DFT results

- Si–Br bond cleavage in SiH3-Br by HF in aqueous solution, 3 additional explicit water molecules, 1 M etchant, associative mechanism: r²SCAN-D4/SMD//B3LYP-D4 (remark: this method missed its lab check) Gibbs energy of activation at 25 °C taken as the largest increase from the reactants or any preceding minimum 23.9 kJ mol⁻¹, log10 of the Eyring rate constant per bond (s⁻¹) at 25 °C and 1 M etchant 8.6
- 3-atom Rh cluster on TiN(111) terminated by a complete O layer at the positions of the next N layer, best structure from the search, no reaction with the substrate: DFT-PBEsol (remark: the same calculation in r2SCAN+rVV10 missed its lab check; rests on an intact structure that is metastable against reacting with the surface; an idealized termination) E_b/n relative to isolated adatoms (positive = attractive) 0.39 eV, ΔE for detaching one adatom to infinite separation on the surface 1.17 eV, energy per metal atom referenced to the bulk phase of the metal 3.00 eV, E_b/n relative to isolated gas-phase atoms (positive = bound) 3.68 eV
- SiH2 adsorbed on Ru(0001)-(2×2)-O with 0.25 ML O in hcp hollows, adsorbed without dissociation, 0.99/nm²: r²SCAN+rVV10 (remark: a bond of the surface opens) deformation energy of the substrate 2.81 eV, deformation energy of the adsorbate 0.30 eV, interaction energy between the distorted adsorbate and distorted surface -7.73 eV, nonlocal dispersion component of E_ads -0.24 eV, ΔZPE_ads 0.17 eV, largest harmonic wavenumber of the adsorbed species 2189 cm-1
- ZrO2:Er (Pca2₁, 18.8% cation-site substitution, 4.69% of O sites vacant for charge balance), fully relaxed Zr26Er6O61 supercell, one special quasi-random structure: DFT-PBEsol (remark: not checked against measurements; the polar phase is strongly distorted; a more distorted form of the stress-free polar phase is lower) arithmetic mean of the Voigt and Reuss bulk moduli 190 GPa, G_H 77 GPa
- conversion of adsorbed CH3C and adsorbed oxygen into adsorbed CH2C and adsorbed OH on Co(0001): harmonic transition-state theory on r²SCAN+rVV10//rev-vdW-DF2 (remark: the same calculation in rev-vdW-DF2 missed its lab check on barriers) log10(k_f/s⁻¹) at 200 °C, per site at unit coverages 1.7, log10(k_f/s⁻¹) at 300 °C, per site at unit coverages 3.6, log10(k_f/s⁻¹) at 400 °C, per site at unit coverages 4.9, 300 °C reverse rate constant per site at unit coverages, log10(k/s⁻¹) 5.3
- gas-phase dissociative ionization e⁻ + CF3CF=CH2 → CF3 + CH2=CF⁺ + 2 e⁻, parent molecule: 2,3,3,3-tetrafluoropropene: r²SCAN-D4//ωB97X-D3(BJ) thermodynamic threshold (T = 0 K) 13.09 eV
- unsupported 5-cation-layer (111) slab cleaved from ferroelectric o-ZrO2 (Pca21), polar along c, F⁻ addition (positive face) paired with O-to-F exchange (negative face), 2 of each per cell, in-plane area 46 Å²: one-shot HSE06 on r²SCAN+rVV10 orbitals and geometries (remark: not checked against measurements) total energy of the corresponding bulk phase relative to the bulk m-phase (P21/c) 62.4 meV per cation, ΔIP vs. bare film (bulk VBM reference, mean of both surfaces) -0.82 eV
- Ta(NH3)F2 adsorbed on N-terminated ε-TaN(10-11): RPBE//rev-vdW-DF2 (remark: the same calculation in rev-vdW-DF2 missed its lab check) reaction energy to form it from solid tantalum and gaseous HF, NH3 and H2 -3.85 eV
- gaseous GaH2Et, name: ethyldihydridogallium: ωB97X-D3(BJ) q_Hirshfeld(Ga) 0.43 e, Hirshfeld charge q per single-atom H ligand on the central Ga -0.14 e, Hirshfeld charge on the ethyl group -0.16 e
- amorphous HfO2 with 6.7 OH per nm², (cyclopentadienyl)tris(dimethylamido)hafnium adsorbed on a full inhibitor layer of acetic acid (bound by AcOH + OH* → C2H3O2* + H2O; 6.7 per nm²), 1.19 nm² cell, gas at 10 Pa: transition-state theory on optB88-vdW//r²SCAN+rVV10 (remark: not checked against measurements; one patch of a glass that a learned potential made; with estimated vibrations) lg θ_eq for molecular adsorption at 250 °C, with no reactions considered -4.8
- a-InGaZnO4 obtained at a quenching rate of 3 K ps⁻¹, O atom (neighbours Ga at 1.82 Å (which has 4 O), Ga at 1.88 Å (4 O), In at 2.22 Å (6 O); 1.54 Å from the defect) at an O vacancy holding one H (charge +1; as H on metal; the missing O was bonded to 2 Ga and 1 Zn; nearest metals Ga at 1.8 Å, Ga at 2.0 Å, Zn at 2.7 Å, Zn at 2.9 Å and Zn at 3.2 Å): r²SCAN ΔSCF (remark: not checked against measurements; a learned potential made the glass; without the cell's charged background, about 0.2 eV higher per unit of positive charge) O 1s core-level shift (CLS) from the mean O binding energy in the pristine film 0.60 eV
- methylated a-SiO2 representing SiOCH, with surface densities of 2.8 nm⁻² for Si-CH3 and 1.4 nm⁻² for OH, MoO2Br2 adsorbed, 1.45 nm² of surface per supercell: transition-state theory on HSE06-D3(BJ)//r²SCAN+rVV10 (remark: not checked against measurements; one patch of a glass that a learned potential made; the slab may have a lower form) Arrhenius E_des for intact molecular desorption at 250 °C 0.83 eV, log10 of the molecular desorption rate constant in s⁻¹ at 150 °C 7.5, log10 of the molecular desorption rate constant in s⁻¹ at 250 °C 9.4, log10 of the molecular desorption rate constant in s⁻¹ at 350 °C 10.7, log10 of the molecular desorption rate constant in s⁻¹ at 450 °C 11.6